How well do first-principles methods describe LuSn3 (Pm-3m)?

Formation energy: calculated: DFT-r2SCAN -0.267 eV/atom | lab: -156.5 kJ/mol, or -0.4055 eV/atom (formation enthalpy, e.m.f.)